Calculated properties

Q: What does r2SCAN meta-GGA give for La4CoZn3 intermetallic in P4/mmm?
A: The resistivity times mean free path along worst axis is 30.2 ×10⁻¹⁶ Ω m² and the spin polarisation of current is 10 %.

Q: What does r2SCAN meta-GGA give for lead iron iridium oxide (Pb2FeIrO8) in Cmmm?
A: The resistivity times mean free path along worst axis is 713 ×10⁻¹⁶ Ω m².

Q: What does r2SCAN meta-GGA give for Ca4MgAg5 intermetallic in P4/mmm?
A: The resistivity times mean free path along worst axis is 12.1 ×10⁻¹⁶ Ω m².

Q: What does r2SCAN meta-GGA give for Sc2Ru4Ga3 intermetallic in C2/m?
A: The resistivity times mean free path along worst axis is 34.1 ×10⁻¹⁶ Ω m².

Q: What does r2SCAN meta-GGA give for V6MnAl intermetallic in Amm2?
A: The resistivity times mean free path along worst axis is 16.1 ×10⁻¹⁶ Ω m² and the spin polarisation of current is -22 %.

Task: estimate the r2SCAN meta-GGA result for Pd3GeBi2 in Cmc2_1.
Answer: resistivity times mean free path along worst axis 37.0 ×10⁻¹⁶ Ω m²

Q: What does r²SCAN+rVV10 give for PdGeTe4 in Cmc2_1?
A: The resistivity times mean free path along worst axis is 76.2 ×10⁻¹⁶ Ω m².

Task: estimate the r2SCAN meta-GGA result for YPd4Pt intermetallic in C2/m.
Answer: resistivity times mean free path along worst axis 18.5 ×10⁻¹⁶ Ω m²

Q: What does r2SCAN meta-GGA give for Ca2RuZn2 intermetallic in Immm?
A: The resistivity times mean free path along worst axis is 33.0 ×10⁻¹⁶ Ω m².

Q: What does r2SCAN meta-GGA give for Ti6In2P in P-62m?
A: The resistivity times mean free path along worst axis is 39.6 ×10⁻¹⁶ Ω m².

Task: estimate the r2SCAN meta-GGA result for lanthanum iridium tin silicide (La2Ir4SnSi3) in P-4m2.
Answer: resistivity times mean free path along worst axis 40.8 ×10⁻¹⁶ Ω m²

Task: estimate the r2SCAN meta-GGA result for Ta5Ge3B in P6_3/mcm.
Answer: resistivity times mean free path along worst axis 19.1 ×10⁻¹⁶ Ω m²

Q: What does r2SCAN meta-GGA give for Zr3Cu intermetallic in P4/mmm?
A: The resistivity times mean free path along worst axis is 25.5 ×10⁻¹⁶ Ω m².

Task: estimate the r2SCAN meta-GGA result for CaSn4 in Imma.
Answer: resistivity times mean free path along worst axis 25.7 ×10⁻¹⁶ Ω m²

Q: What does r2SCAN meta-GGA give for FePd6Al intermetallic in Cmmm?
A: The resistivity times mean free path along worst axis is 17.0 ×10⁻¹⁶ Ω m² and the spin polarisation of current is 51 %.

Q: What does r2SCAN meta-GGA give for Ta3ReRu intermetallic in P4/mmm?
A: The resistivity times mean free path along worst axis is 40.4 ×10⁻¹⁶ Ω m² and the spin polarisation of current is 6 %.